Calculated properties

compound & space group & system & method & result \\
\hline
CoRuZr₂ (111) surface & Fm-3m, #225 & - & r²SCAN & surface energy 2.18 J/m² \\
AgAu₃O₈Sc₄ & P2/m, #10 & - & r²SCAN & net moment 0.00 μB per atom \\
Co₅HP₃Th & Cmcm, #63 & - & r²SCAN & volume 11.8 Å³ per atom \\
B₂C₂Y & Pbam, #55 & isolated Cu solute atom & r²SCAN & heat of solution of Cu 1.86 eV; heat of solution of Cu at saturation 1.86 eV; change of volume by one atom of Cu -2.5 Å³; excess of the heat at saturation over that from the element 0.00 eV \\
Rh₆SnU & P4/mmm, #123 & - & r²SCAN & volume 15.5 Å³ per atom \\
kyanite (Al₂O₅Si) & P-1, #2 & Ar in an interstitial position & r2SCAN, against HSE06's band edges & defect's donor level, below the conduction-band bottom 6.21 eV; defect's acceptor level, above the valence-band top 7.37 eV; defect's deepest level, from the nearer band edge 1.48 eV \\
AgBa₆S₅ (01-13) surface & P-3m1, #164 & - & r2SCAN+rVV10 & work function 2.17 eV \\
CdI2-type Se₂Sn & - & neutral Se monovacancy & r2SCAN+rVV10 & change of the net moment by a vacancy 0.00 μB \\